According to r²SCAN+rVV10, SrAg<sub>2</sub>SnSe<sub>2</sub>S<sub>2</sub> (space group C2, no. 5) has a calculated smallest direct gap including spin–orbit coupling (SOC) of 0.85 eV. According to r²SCAN+rVV10, C<sub>22</sub>H<sub>38</sub>Cl<sub>2</sub>O<sub>8</sub>P<sub>2</sub>Pt (space group P-1, no. 2) has a calculated smallest direct gap including spin–orbit coupling (SOC) of 3.18 eV. According to r²SCAN+rVV10, CdH3SI3 (space group Pm) has a calculated smallest direct gap including spin–orbit coupling (SOC) of 2.30 eV. According to r²SCAN+rVV10, K8Sb2Te (space group Immm) has a calculated smallest direct gap including spin–orbit coupling (SOC) of 0.97 eV.